Computed values

When the Si(CH₃)₂(N(C(CH₃)(NCH₃))(CH₃)) adsorbate on a Co(0001) slab is calculated with rev-vdW-DF2, the shortest bond from adsorbate N to surface Co is 2.01 Å, the shortest bond from adsorbate Si to surface Co is 2.31 Å, the longest C-N bond length within the adsorbate is 1.48 Å, the C-C bond length within the adsorbate is 1.50 Å, the N-Si bond length within the adsorbate is 1.92 Å and the Si-C bond length within the adsorbate is 1.91 Å.